Computed values

Q: What does r2SCAN+SOC give for the neutral V_Sn defect (site 2 of 2) in MgSn3 [I4/mmm] (32-atom host supercell)?
A: The density of states within about 0.4 eV of the Fermi energy is 0.482 states/eV per atom.

Task: estimate the BEEF-vdW result for the neutral V_Sc defect (site 2 of 2) in Sc3ZrN4 [Cmmm] (32-atom host supercell).
Answer: density of states within about 0.4 eV of the Fermi energy 0.088 states/eV per atom

Task: estimate the PBEsol result for the neutral V_Pd defect in Ba4PdSeI2 [P2/m] (32-atom host supercell).
Answer: density of states within about 0.4 eV of the Fermi energy 0.736 states/eV per atom

Q: What does OFR2 give for PdPb4 [Ccce]?
A: The density of states within about 0.4 eV of the Fermi energy is 0.471 states/eV per atom.

Q: What does HSE03 give for the neutral N_i defect in TaWMo2 [Imm2] (36-atom host supercell)?
A: The density of states within about 0.4 eV of the Fermi energy is 0.393 states/eV per atom.

Q: What does WC give for Ag5ZnIn [P4/mmm]?
A: The density of states within about 0.4 eV of the Fermi energy is 0.334 states/eV per atom.

Task: estimate the PBEsol result for a neutral H interstitial in Ca6YSe8 [Fm-3m] (30-atom cell).
Answer: density of states within about 0.4 eV of the Fermi energy 0.277 states/eV per atom

Q: What does AM05 give for D022 vanadium trialuminide (remark: doubtful: the average over energy may be far from the value at the Fermi level itself, and can even change the other way)?
A: The density of states within about 0.4 eV of the Fermi energy is 0.299 states/eV per atom.

Task: estimate the HISS result for YNp3Sb4 [Pm-3m].
Answer: density of states within about 0.4 eV of the Fermi energy 0.105 states/eV per atom, spin polarisation near the Fermi level 36.83 % and maximum spin magnetic moment on a single atom 3.792 Bohr magnetons

Q: What does HSE03 give for the neutral V_Pt defect (12-fold site) in Pt5SnP [P4/mmm] (28-atom host supercell)?
A: The density of states within about 0.4 eV of the Fermi energy is 0.276 states/eV per atom.

Q: What does r2SCAN+SOC give for CaIrGaAl [R3m]?
A: The density of states within about 0.4 eV of the Fermi energy is 0.385 states/eV per atom.

Task: estimate the HSE06 result for the S_N defect in molybdenum mononitride (MoN) [P3m1] (site fraction 1/18).
Answer: density of states within about 0.4 eV of the Fermi energy 0.405 states/eV per atom

Q: What does PBEsol give for Ag substituting for Au (12-fold site) in MgAu5Bi [P4/mmm] (1 in 20)?
A: The density of states within about 0.4 eV of the Fermi energy is 0.350 states/eV per atom.

Q: What does HSE06 give for FeMn2CoNi8 [P-31m]?
A: The density of states within about 0.4 eV of the Fermi energy is 0.392 states/eV per atom, the spin polarisation near the Fermi level is -44.28 % and the maximum spin magnetic moment on a single atom is 4.031 Bohr magnetons.

Q: What does r2SCAN give for TaPt4 [I4/m]?
A: The density of states within about 0.4 eV of the Fermi energy is 0.933 states/eV per atom, the polycrystalline shear modulus in the Voigt-Reuss-Hill approximation is 96.26 GPa, the Young's modulus (Voigt–Reuss–Hill average) is 258.7 GPa, the C11 is 388.3 GPa, the C12 is 203.8 GPa and the C13 is 230.9 GPa.

Q: What does HSE12s give for the Cd_Ga defect in Y5Ru2Ga [Fmmm] (site fraction 1/4)?
A: The density of states within about 0.4 eV of the Fermi energy is 0.609 states/eV per atom.

Task: estimate the PBEsol result for a neutral F interstitial in RbLiHgF6 [P312] (27-atom cell).
Answer: density of states within about 0.4 eV of the Fermi energy 0.447 states/eV per atom

Q: What does PBEsol give for the Er_Ta defect in ditantalum silicide (Ta2Si) [I4/mcm] (site fraction 1/16)?
A: The density of states within about 0.4 eV of the Fermi energy is 0.757 states/eV per atom, the spin polarisation near the Fermi level is -22.69 %, the net magnetic moment of the simulation cell (spin only) is 2.605 Bohr magnetons and the maximum spin magnetic moment on a single atom is 2.625 Bohr magnetons.

Q: What does BEEF-vdW give for V5S4 [I4/m]?
A: The density of states within about 0.4 eV of the Fermi energy is 0.659 states/eV per atom.

Task: estimate the BLYP result for the As_O defect in cadmium(II) oxide (CdO) [Fm-3m] (site fraction 1/16).
Answer: density of states within about 0.4 eV of the Fermi energy 0.241 states/eV per atom

Q: What does HSE06 give for the Ru_Cu defect in triclinic copper(II) tungstate (site fraction 1/4) (remark: not the ground state; doubtful: the cell isn't fully relaxed)?
A: The density of states within about 0.4 eV of the Fermi energy is 0.016 states/eV per atom, the net magnetic moment of the simulation cell (spin only) is 3 Bohr magnetons and the maximum spin magnetic moment on a single atom is 0.794 Bohr magnetons.

Task: estimate the r2SCAN+rVV10 result for the H_O defect in Zr3O [P6322] (site fraction 1/6).
Answer: density of states within about 0.4 eV of the Fermi energy 0.663 states/eV per atom

Task: estimate the r2SCAN result for V2CS2 [P-3m1].
Answer: density of states within about 0.4 eV of the Fermi energy 0.348 states/eV per atom

Q: What does HSE06+D3(BJ) give for the neutral Zr_i defect in Pt3ZrTeSe7 [P3m1] (36-atom host supercell)?
A: The density of states within about 0.4 eV of the Fermi energy is 0.300 states/eV per atom.

Task: estimate the r2SCAN result for antiperovskite Yb3SnO (remark: doubtful).
Answer: density of states within about 0.4 eV of the Fermi energy 7.608 states/eV per atom

Task: estimate the LDA result for Mg2Ta2Ir3 [R-3m].
Answer: density of states within about 0.4 eV of the Fermi energy 0.407 states/eV per atom

Task: estimate the HSE06 result for Au substituting for Ir (14-fold site) in Zr3Ir4 [R-3] (1 in 16).
Answer: density of states within about 0.4 eV of the Fermi energy 0.407 states/eV per atom

Q: What does PBEsol give for Ta4InSe4S4 [F-43m]?
A: The density of states within about 0.4 eV of the Fermi energy is 0.546 states/eV per atom.

Q: What does LDA give for FeCu4S4 [I-42m]?
A: The density of states within about 0.4 eV of the Fermi energy is 0.426 states/eV per atom, the spin polarisation near the Fermi level is 35.74 % and the maximum spin magnetic moment on a single atom is 2.981 Bohr magnetons.

Task: estimate the PBEsol result for the neutral Pd_Te defect in Pd2AuTe6 [P-31m] (27-atom host supercell).
Answer: density of states within about 0.4 eV of the Fermi energy 0.487 states/eV per atom

Task: estimate the r2SCAN+SOC result for a neutral Ta vacancy (site 1 of 5) in Ta5C2N3 [Cm] (30-atom cell).
Answer: density of states within about 0.4 eV of the Fermi energy 0.404 states/eV per atom

Q: What does r2SCAN give for TaIrCu4 [F-43m]?
A: The density of states within about 0.4 eV of the Fermi energy is 0.319 states/eV per atom.